Simulation summary

We ran DFT-r2SCAN on Cl substituting for Sc at the coincidence interface of Al3Sc(111) with Ru(0001) (substituting on the most open Sc site, one solute atom per 0.87 nm², matched at 3:13 surface cells, rotated by 16.1°, Ru strained by 2.7% and 2.7%) (remark: not checked against measurements; an idealized interface, with no sites tried inside the Ru; the solute relaxes over 1 Å off that site) and found that its segregation energy relative to a substitutional site in bulk Al3Sc (negative = favorable segregation) is -0.57 eV.
When Al substituting for Sc at the metastable form of the coincidence interface of Al3Sc(111) with N-terminated wurtzite AlN(000-1) (one antisite atom per 1.16 nm², matched at 4:13 surface cells, rotated by 13.9°, AlN strained by 3.2% and 3.2%) is calculated with RPBE (remark: not checked against measurements; an idealized interface, with no sites tried inside the AlN; the clean interface may be only metastable), the segregation energy at the most stable site, relative to a substitutional site in bulk Al3Sc (negative = favorable segregation) is -1.80 eV.
We ran DFT-r2SCAN on Mn_Sc at the Σ5 (210)[001] STGB in L1₂ Al3Sc (substituting on the most compressed Sc site, one solute atom per 1.12 nm²) (remark: not checked against measurements) and found that its segregation energy relative to a substitutional site in bulk Al3Sc (negative = favorable segregation) is -0.33 eV.
When S substituting for Sc at the coincidence interface of Al3Sc(111) with N-terminated TiN(111) (one solute atom per 0.87 nm², matched at 1:4 surface cells, rotated by 0°, TiN strained by -3.4% and -3.4%) is calculated with RPBE (remark: not checked against measurements; an idealized interface, with no sites tried inside the TiN), the segregation energy at the most stable site, relative to a substitutional site in bulk Al3Sc (negative = favorable segregation) is -0.85 eV.
We ran DFT-r2SCAN on Sc substituting for Al at the coincidence interface of Al3Sc(111) with Si-terminated 3C-SiC(111) (substituting on the most compressed Al site, one antisite atom per 1.16 nm², matched at 4:13 surface cells, rotated by 13.9°, SiC strained by 4.1% and 4.1%) (remark: not checked against measurements; an idealized interface, with no sites tried inside the SiC) and found that its segregation energy relative to a substitutional site in bulk Al3Sc (negative = favorable segregation) is -0.12 eV.
We ran DFT-r2SCAN on Si substituting for Al at the coincidence interface of Al3Sc(111) with Ti(0001) (one solute atom per 0.87 nm², matched at 1:4 surface cells, rotated by 0°, Ti strained by -1.6% and -1.6%) (remark: not checked against measurements; an idealized interface, with no sites tried inside the Ti; a lower structure may exist; a lower, rearranged form isn't counted) and found that its segregation energy at the most stable site, relative to a substitutional site in bulk Al3Sc (negative = favorable segregation) is -0.49 eV.
We ran DFT-PBEsol on Co substituting for Al at the coincidence interface of Al3Sc(111) with O-terminated α-quartz SiO2(0001) (one solute atom per 0.87 nm², matched at 3:4 surface cells, rotated by 30°, SiO2 strained by 1.7% and 1.7%) (remark: not checked against measurements; an idealized interface, with no sites tried inside the SiO2; the partner has distorted; a lower structure may exist; the solute relaxes over 1 Å off that site) and found that its segregation energy at the most stable site, relative to a substitutional site in bulk Al3Sc (negative = favorable segregation) is -1.06 eV.
When Cl substituting for Sc at the coincidence interface of Al3Sc(111) with two sheets of graphene (one solute atom per 0.87 nm², matched at 3:16 surface cells, rotated by 30°, graphene strained by 1.8% and 1.8%) is calculated with r2SCAN+rVV10 (remark: not checked against measurements; an idealized interface, with no sites tried inside the graphene; the solute relaxes over 1 Å off that site), the segregation energy at the most stable site, relative to a substitutional site in bulk Al3Sc (negative = favorable segregation) is -2.77 eV.